{"compound": "MgYAu2", "space_group": "P4/mmm", "system": "(110) surface, 9.6 Å film", "method": "LDA", "remark": "doubtful", "density of states within about 0.2 eV of the Fermi level [states/eV per atom]": 0.648}
{"compound": "iridium silicide Ir2Si", "space_group": "Fm-3m, #225", "method": "mBEEF", "density of states within about 0.2 eV of the Fermi level [states/eV per atom]": 0.828, "mean Fermi velocity [10⁵ m/s]": 6.521}
{"compound": "Ag3Al", "system": "(11-20) film, about 9 Å thick, with Zn for the outermost Ag", "method": "HSE06", "remark": "doubtful", "density of states within about 0.2 eV of the Fermi level [states/eV per atom]": 0.168}
{"compound": "VRh2Ga intermetallic", "space_group": "I4/mmm, #139", "system": "(100) slab, 5.9 Å film", "method": "r2SCAN", "density of states within about 0.2 eV of the Fermi level [states/eV per atom]": 0.780, "spin polarisation near the Fermi level [%]": 32.55, "largest spin moment on one atom [μB]": 2.094}
{"compound": "CaYCu2Ga4 intermetallic", "space_group": "Amm2, #38", "system": "(010) slab, 10.6 Å film", "method": "r2SCAN+D3(BJ)-ATM", "density of states within about 0.2 eV of the Fermi level [states/eV per atom]": 0.378}
{"compound": "Rh8Al", "space_group": "I4/mmm", "system": "(110) surface, 22.7 Å film", "method": "r2SCAN+D3(BJ)", "density of states within about 0.2 eV of the Fermi level [states/eV per atom]": 1.427}
{"compound": "yttrium palladium germanide Y2PdGe", "space_group": "Amm2, #38", "system": "(010) slab, 11.6 Å film", "method": "r2SCAN+SOC", "density of states within about 0.2 eV of the Fermi level [states/eV per atom]": 0.645}
{"compound": "Sc4RuPd3", "space_group": "P4/mmm", "system": "(110) surface, 11.3 Å film", "method": "r2SCAN", "remark": "doubtful", "density of states within about 0.2 eV of the Fermi level [states/eV per atom]": 0.606}
{"compound": "MgLaCu2 intermetallic", "system": "film with its surfaces parallel to the (10-10) planes, about 8 Å thick", "method": "PBEsol", "density of states within about 0.2 eV of the Fermi level [states/eV per atom]": 0.727}
{"compound": "ScAu2Si", "space_group": "Cmcm", "system": "(110) surface, 11.1 Å film", "method": "r2SCAN+SOC", "density of states within about 0.2 eV of the Fermi level [states/eV per atom]": 0.484}
{"compound": "cobalt nickel oxide Co3Ni2O8", "space_group": "C2/m, #12", "system": "(100) slab, 13.3 Å film", "method": "PBEsol", "density of states within about 0.2 eV of the Fermi level [states/eV per atom]": 0.586, "spin polarisation near the Fermi level [%]": 37.86, "largest spin moment on one atom [μB]": 1.078}
{"compound": "MgYRh intermetallic", "space_group": "P-62m, #189", "system": "(10-10) slab, 6.3 Å film", "method": "r2SCAN", "density of states within about 0.2 eV of the Fermi level [states/eV per atom]": 0.389}
{"compound": "LaSc2Ga4 intermetallic", "space_group": "Immm, #71", "system": "(100) slab, 6.1 Å film", "method": "r2SCAN", "density of states within about 0.2 eV of the Fermi level [states/eV per atom]": 0.833}
{"compound": "GdPdSb", "space_group": "P63mc", "method": "PBEsol", "density of states within about 0.2 eV of the Fermi level [states/eV per atom]": 0.290, "spin polarisation near the Fermi level [%]": -36.47, "largest spin moment on one atom [μB]": 6.973}
{"compound": "Mn3Pt intermetallic", "space_group": "Pm-3m, #221", "system": "(111) slab, 6.2 Å film", "method": "PBEsol", "remark": "doubtful", "density of states within about 0.2 eV of the Fermi level [states/eV per atom]": 1.153, "spin polarisation near the Fermi level [%]": 8.34, "largest spin moment on one atom [μB]": 2.116}
{"compound": "scandium molybdenum nitride Sc5MoN6", "space_group": "C2/m, #12", "system": "(010) slab, 4.7 Å film", "method": "HSE12s", "density of states within about 0.2 eV of the Fermi level [states/eV per atom]": 0.413}